Computed values

- GaB12C2 (space group R-3m), -1.2% uniaxial strain along [0001]: DFT (PBEsol) mean atomic volume 7.7 Å³ per atom